Simulation summary

Formula & Symmetry & Theory & Result \\
\hline
Al$_3$GdSrO$_7$ melilite & Cmm2, orthorhombic & DFT-r2SCAN & Al–O nearest-neighbor distance 1.72 Å; Gd–O nearest-neighbor distance 2.28 Å; Sr–O nearest-neighbor distance 2.53 Å \\
orthorhombic AlPdCa & Imma, orthorhombic & DFT-r2SCAN & Pd 4d orbital occupancy per atom 9.5; mean energy of the filled palladium 4d states measured from the Fermi level -3.26 eV; Al 3p orbital occupancy per atom 2.7; mean energy of the filled aluminum 3p states measured from the Fermi level -2.44 eV \\
monoclinic Zn$_6$AuPd & C2/m, monoclinic & DFT-r2SCAN & Pd–Zn nearest-neighbor distance 2.60 Å; Zn–Zn nearest-neighbor distance 2.61 Å; Au–Zn nearest-neighbor distance 2.62 Å \\
orthorhombic Sn$_3$Ga$_2$In$_3$ & Immm, orthorhombic & DFT-r2SCAN & imaginary part of the interband dielectric function at 0.5 eV 211; imaginary part of the interband dielectric function at 0.75 eV 95; imaginary part of the interband dielectric function at 1 eV 56; imaginary part of the interband dielectric function at 1.25 eV 43; imaginary part of the interband dielectric function at 1.5 eV 36; imaginary part of the interband dielectric function at 2 eV 23 \\
rhombohedral BiAcCaTe & R3m, rhombohedral & r²SCAN+rVV10 shifted to the HSE06 gap & n$_o$(589 nm) 3.56; index of refraction for c-polarized light (589 nm) 3.55 \\
orthorhombic K$_2$P$_3$ & Fddd, orthorhombic & DFT-HSE06 & calculated band gap 1.65 eV \\
tetragonal Tb$_2$O$_2$Te & I4/mmm, tetragonal & DFT-r2SCAN & n-type DOS effective mass 4.3 m0; N$_c$ at room temperature 2.2e+20 cm⁻³; energy separation between the two lowest conduction bands 1.41 eV; hole effective mass m$_p$* 0.47 m0; m*$_{DOS}$,h 2.8 m0; effective density of states for holes at room temperature 1.1e+20 cm⁻³ \\
monoclinic Pd$_8$LaP$_2$ & C2/m, monoclinic & DFT-r2SCAN & worst-axis ρ$_{0λ}$ 24.8 ×10⁻¹⁶ Ω m² \\